Computed values

DFT-PBE predicts that SrPdTl2 (Cmcm) has a mass per unit volume of 9.34 g/cm³, a decomposition energy (negative if stable) of -24 meV per atom, an E_coh of 2.76 eV/atom and a DOS at E_F of 0.54 per eV per atom. DFT-r2SCAN predicts that Pd2CdIn (Fm-3m) has a mass per unit volume of 10.65 g/cm³, an E_coh of 3.45 eV/atom and a DOS at E_F of 0.339 per eV per atom. DFT-r2SCAN gives Y2ScAl3 (P6_3/mmc) (NSP calculation) a mass per unit volume of 3.78 g/cm³, an E_coh of 4.33 eV/atom and a DOS at E_F of 0.50 per eV per atom. r2SCAN+rVV10 gives PaOBrF2 (Pnma) a mass per unit volume of 7.07 g/cm³ and an E_coh of 6.01 eV/atom. DFT-r2SCAN gives Ba3SrNb2O9 (P-3m1) a mass per unit volume of 5.86 g/cm³, a decomposition energy (negative if stable) of 8 meV per atom and an E_coh of 6.27 eV/atom. r2SCAN+U gives K3YCr2O6 (C2/m) a mass per unit volume of 4.23 g/cm³ and a decomposition energy (negative if stable) of 52 meV per atom. Experiment gives InSe (phase not stated) a density of 5.55 g/cm³. r2SCAN+rVV10 gives InSe (I-42d) a mass per unit volume of 5.43 g/cm³ and an E_coh of 3.15 eV/atom. DFT-r2SCAN predicts that LiGd2ZnAl2 (C2/m) has a mass per unit volume of 5.98 g/cm³, a decomposition energy (negative if stable) of 35 meV per atom, an E_coh of 3.41 eV/atom and a DOS at E_F of 0.39 per eV per atom. Experimentally, KMnO4 (Pnma) has a density of 2.703 g/cm³ (293 K) and a cohesive energy of 2203.8 kJ/mol (298 K). DFT-r2SCAN predicts that KMnO4 (potassium permanganate) (Pnma) has a mass per unit volume of 2.80 g/cm³, a decomposition energy (negative if stable) of 23 meV per atom and an E_coh of 4.13 eV/atom. DFT-r2SCAN gives LiIO4 (P21/c) a mass per unit volume of 4.93 g/cm³, a decomposition energy (negative if stable) of 121 meV per atom and an E_coh of 3.08 eV/atom. DFT-r2SCAN gives Eu6Sn2NF (Fm-3m) a mass per unit volume of 7.58 g/cm³, a decomposition energy (negative if stable) of -20 meV per atom, an E_coh of 3.93 eV/atom and a DOS at E_F of 0.38 per eV per atom. DFT-PBE gives MnGaGe (P4/nmm) a mass per unit volume of 7.16 g/cm³, a decomposition energy (negative if stable) of 37 meV per atom, an E_coh of 3.51 eV/atom and a DOS at E_F of 0.56 per eV per atom. r2SCAN+rVV10 gives KInP (C2/m) a mass per unit volume of 3.85 g/cm³ and an E_coh of 2.91 eV/atom. DFT-PBEsol gives BaMg2Cd2Te5 (P-4m2) a mass per unit volume of 5.10 g/cm³. r2SCAN+rVV10 predicts that LiAuF4 (lithium tetrafluoroaurate) (I4/mcm) has a mass per unit volume of 5.36 g/cm³, a decomposition energy (negative if stable) of 89 meV per atom and an E_coh of 3.34 eV/atom. r2SCAN+U predicts that CrVO3 (R32) has a mass per unit volume of 5.04 g/cm³ and a decomposition energy (negative if stable) of 0 meV per atom.